[BLYP] Rb2AuI (rubidium gold iodide) (space group R-3m) (remark: doubtful): harmonic mean of the directional hole effective masses = 4.670 m0
[SevenNet-0 (machine-learned potential)] CoCuAl intermetallic (space group P4/nmm): GH = 39.46 GPa, VRH Young's modulus = 107.8 GPa, elastic tensor component C11 = 157.6 GPa, elastic tensor component C12 = 135.5 GPa, elastic tensor component C13 = 114.0 GPa, elastic tensor component C33 = 162.6 GPa
[HISS] BaScSi (barium scandium silicide) (space group P4/nmm): electronic DOS in a window of about ±0.2 eV centered on the Fermi energy = 0.760 states/eV per atom
[r2SCAN+rVV10] TaAu5 intermetallic (space group Cmmm): cell volume per atom = 17.3 A^3/atom
[LDA] Ag2Si (space group P4/nmm): cell volume per atom = 16.3 A^3/atom
[PBEsol] KInGe (potassium indium germanide) (space group P-6m2): calculated energy band gap = 0.00 eV
[PBEsol] La4NiPt3Si4 (lanthanum nickel platinum silicide) (space group C2): cell volume per atom = 21.1 A^3/atom
[r2SCAN+D3(BJ)] LiYCl4 (space group C2/m), +2% uniaxial strain along [010]: cell volume per atom = 25.1 A^3/atom
[HISS] Mg2Pd2Sn intermetallic (space group Immm): lowest ω_opt(Γ) (< 0 if imaginary) = 49.05 1/cm
[r2SCAN] CuAgZnGeS4 (space group I-4), in the CuAgZnSnS4 lattice: avg. NN distance rNN = 2.347 Å, mean Ge-site bond distance (CN = 4) = 2.288 Å
[PET-OMAD-S (machine-learned potential)] Li2MgSnSe3S (space group P1): lowest ω_opt(Γ) (< 0 if imaginary) = 66.60 1/cm
[LAK] NbMoW2 (space group P4/mmm) (remark: doubtful: it includes the strain energy of another functional's geometry): energy relative to the composition-weighted average of NbW3 and NbMo3 in their P4/mmm forms = 21.95 meV atom⁻¹
[PBE0-1/3] Ba2HoSbO6 (space group Fm-3m), ε_biax = -1.5% in the (001) plane (remark: not the ground state): net spin moment = 0.40 μB/atom
[r2SCAN] In4BP2Sb3 (space group R3m): crystal density = 5.342 g/cm³, avg. NN distance rNN = 2.516 Å, length of lattice vector a = 4.265 Å, c lattice constant = 53.12 Å, average first-shell bond length around the B site = 1.962 Å
[PBEsol] TlPbGaH6 (thallium lead gallium hydride) (space group P3m1): electron effective mass = 0.41 m0
[PBEsol] ScTaO4 (scandium tantalum oxide) (space group I-4m2): formation enthalpy = -3.24 eV/atom
[MACE-MPA-0+D3(BJ) (machine-learned potential)] SeOF2 (space group P1): lowest ω_opt(Γ) (< 0 if imaginary) = 87.65 1/cm
[r2SCAN] Na2CdCl4 (sodium cadmium chloride) (space group Cmmm): lowest ω_opt(Γ) (< 0 if imaginary) = 65.23 1/cm, average ε∞ = 2.617, directionally averaged long-wavelength refractive index = 1.618
[LDA] Sc2C (scandium carbide) (space group P-3m1), ε_biax = +0.5% in the (0001) plane: calculated energy band gap = 0.00 eV
[HSE06] VCu3 intermetallic (space group Pm-3m), in the VIr3 lattice: net spin moment = 0.98 μB/atom
[r2SCAN] Al2PSb (space group P3m1), +2% biaxial strain in the (0001) plane: length of lattice vector a = 4.183 Å, c lattice constant = 6.734 Å, crystal density = 3.363 g/cm³, avg. NN distance rNN = 2.473 Å, minimum first-shell coordination distance d_min of Sb = 2.619 Å, maximum distance from Sb to its first-shell neighbors = 2.674 Å
[SevenNet-l3i5 (machine-learned potential)] Cd4MgSe5 (cadmium magnesium selenide) (space group R-3m): formation enthalpy = -0.62 eV/atom
[r2SCAN] MoSi2-type Au2Al, -0.8% uniaxial strain parallel to [110]: calculated energy band gap = 0.00 eV [experiment: unstrained Au2Al (phase not stated): band gap = 0 eV (metallic, no gap)]
[PBEsol] NaZnP (sodium zinc phosphide) (space group P63/mmc) (remark: without LO-TO splitting): top zone-centre optical mode = 345 1/cm